Ba3In2O5Se (P4/mmm), neutral Ba interstitial, 33-atom cell, from the pure elements; HSE06 (remark: doubtful: it includes the strain energy of another functional's geometry); defect formation enthalpy ΔH_f 5.1 eV
In₂Pd₉Sb (P4/mmm), neutral vacant palladium site (site 4 of 4), 24-atom supercell, referenced to the pure elements; PBEsol; defect formation enthalpy ΔH_f 1.1 eV
AlCdCuS₃ (Cm), neutral aluminum antisite on the copper site, 36-atom supercell, referenced to the pure elements; LDA (remark: doubtful: it includes the strain energy of another functional's geometry); defect formation enthalpy ΔH_f 1.7 eV
BaPPd (P6̄m2), neutral palladium antisite on the phosphorus site, 24-atom supercell, referenced to the pure elements; r2SCAN; defect formation enthalpy ΔH_f 1.8 eV
Cs₂GeSe₄ (P1̄), neutral selenium antisite on the germanium site, 28-atom supercell, referenced to the pure elements; PBEsol; defect formation enthalpy ΔH_f 1.8 eV
infinite-layer BaCuO₂, neutral vacant oxygen site, 32-atom supercell, referenced to the pure elements; GAM (remark: doubtful: it includes the strain energy of another functional's geometry); defect formation enthalpy ΔH_f 1.2 eV
Rh5NiAl4 (P4/mmm), neutral Rh vacancy (site 1 of 3), 40-atom cell, from the pure elements; r2SCAN; defect formation enthalpy ΔH_f 2.7 eV
ordered Ba₀.₅Sr₀.₅WO₄ (I4̄m2), neutral vacant oxygen site (site 1 of 2), 36-atom supercell, referenced to the pure elements; HSE06; defect formation enthalpy ΔH_f 5.1 eV